Calculations on O8 Si1 Sn2 Ti1 (#156) with DFT (PBEsol) (remark: doubtful) yield a hole mass (harmonic mean over directions) of 3.106 m_e. Calculations on ordered SnSe1.5S0.5 (#166) with DFT-LDA (remark: doubtful: the gap is so narrow that the bands may be inverted) yield a hole mass (harmonic mean over directions) of 0.734 m_e. Calculations on Ge1 O8 Si2 Sn1 (#5) with r2SCAN meta-GGA yield a hole mass (harmonic mean over directions) of 3.447 m_e. With DFT (PBEsol), we obtain for Bi1 Fe1 La1 O6 Sc1 (#146) (remark: not the ground state; doubtful) a hole mass (harmonic mean over directions) of 3.285 m_e and an energy of mixing from ScBi2FeO6 and ScLa2FeO6 in the R3 structure of 4.599 meV/atom. Calculations on Al1 Ga2 In2 P5 (#8) with PBE+D3 yield a hole mass (harmonic mean over directions) of 0.217 m_e. Calculations on Ge1 In2 O7 Si1 (#8) with DFT (PBEsol) (remark: doubtful) yield a hole mass (harmonic mean over directions) of 2.224 m_e. With DFT (PBE), we obtain for FePdAs2Se2 (P21) (remark: doubtful: the gap is so narrow that the bands may be inverted) a hole mass (harmonic mean over directions) of 0.576 m_e. With DFT (PBE), we obtain for an atomically thin sheet of B1 N1 (#187) (N = 5 layers) a hole mass (harmonic mean over directions) of 5.773 m_e. With r2SCAN meta-GGA, we obtain for In2 K1 Na1 Te4 (#97) a hole mass (harmonic mean over directions) of 0.576 m_e and an energy of mixing from KInTe2 and NaInTe2 in the I4/mcm structure of 5.719 meV/atom. With r2SCAN meta-GGA, we obtain for Al8 In1 N12 Sc1 Y2 (#8) a hole mass (harmonic mean over directions) of 1.469 m_e and an energy of mixing from YScAl4N6 and YInAl4N6 in the Cm structure of -1.634 meV/atom. Calculations on Cd2 Se1 Te3 Zn2 (#42) with DFT (PBE) yield a hole mass (harmonic mean over directions) of 0.149 m_e, a highest zone-centre vibration of the computed cell of 175.8 cm⁻¹ and an energy of mixing from CdZnTe2 and CdZnSe2 in the P-4m2 structure of 8.319 meV/atom. With DFT (PBE), we obtain for Cd2 Se2 Te3 Zn3 (#160) (remark: doubtful: the gap is so narrow that the bands may be inverted) a hole mass (harmonic mean over directions) of 0.166 m_e. Calculations on Cd1 O8 Rh4 Zn1 (#216) with r2SCAN meta-GGA (remark: doubtful) yield a hole mass (harmonic mean over directions) of 2.105 m_e. With PBE+D3(BJ), we obtain for an atomically thin sheet of O4 Sn3 Zn1 (#25) (N = 2 layers) a hole mass (harmonic mean over directions) of 0.732 m_e. Calculations on Ag4 Cs1 K3 O4 (#44) with DFT-LDA (remark: doubtful) yield a hole mass (harmonic mean over directions) of 2.127 m_e. Calculations on an atomically thin sheet of Al5 Ga1 S3 Se3 with DFT (PBE) (remark: doubtful) yield a hole mass (harmonic mean over directions) of 2.992 m_e. With DFT (PBEsol), we obtain for Li1 Na1 O6 Ta2 (#146) (remark: doubtful) a hole mass (harmonic mean over directions) of 2.192 m_e. With DFT (PBE), we obtain for Ge1 N8 Si2 Zr3 (#5) (remark: doubtful) a hole mass (harmonic mean over directions) of 1.590 m_e. Calculations on Ge2 O4 S2 Sn1 (#1) with DFT (PBE) yield a hole mass (harmonic mean over directions) of 2.686 m_e and an energy of mixing from SnGe2O6 and SnGe2S6 in the C2 structure of 13.12 meV/atom. Calculations on Ge1 S1 Se1 Sn1 (#160) with DFT-LDA yield a hole mass (harmonic mean over directions) of 0.264 m_e. Calculations on a sheet of WSSe (R3m) (2 layers) with PBE+D3(BJ) yield a hole mass (harmonic mean over directions) of 0.983 m_e. With DFT (PBEsol), we obtain for Al3GaF12 (Im-3m) (remark: doubtful) a hole mass (harmonic mean over directions) of 2.902 m_e. With PBE+D3(BJ), we obtain for S7 Sb8 Se1 Te4 (#6) a hole mass (harmonic mean over directions) of 0.513 m_e and an energy of mixing from Sb8Se5S7 and Sb8Te5S7 in the Pm structure of -0.484 meV/atom. Calculations on Al2 Ga1 In1 O6 (#146) with DFT (PBEsol) (remark: doubtful) yield a hole mass (harmonic mean over directions) of 1.899 m_e. Calculations on a sheet of BiInSe3 (R3m) (1 layer) with PBE+D3(BJ) yield a hole mass (harmonic mean over directions) of 0.442 m_e. With DFT (PBEsol), we obtain for As5 B3 Ga3 N1 (#157) a hole mass (harmonic mean over directions) of 0.274 m_e, a shear modulus (Hill average) of 76.09 GPa, a Young's modulus (Hill average) of 185.3 GPa, a highest zone-centre vibration of the computed cell of 862.7 cm⁻¹, an energy of mixing from GaBN2 and GaBAs2 in the P3m1 structure of -34.52 meV/atom and a Poisson's ratio (Hill average) of 0.217. Calculations on Ge1 O3 Ti1 (#148) with GLLB-SC yield a hole mass (harmonic mean over directions) of 0.569 m_e. With DFT (PBE), we obtain for Cd5 S2 Se4 Zn1 (#146) a hole mass (harmonic mean over directions) of 0.225 m_e. With rev-vdW-DF2, we obtain for an atomically thin sheet of Se1 Te1 W1 (#12) (N = 2 layers) (remark: doubtful) a hole mass (harmonic mean over directions) of 0.442 m_e. With DFT (PBE), we obtain for ScAlO3 (R3c) a hole mass (harmonic mean over directions) of 1.108 m_e. With DFT (PBE), we obtain for matlockite-type BaFCl (P4/nmm) a hole mass (harmonic mean over directions) of 1.767 m_e and a highest zone-centre vibration of the computed cell of 275.7 cm⁻¹. With r2SCAN+D3(BJ), we obtain for Cd1 Cl2 (#166) (remark: doubtful) a hole mass (harmonic mean over directions) of 1.288 m_e.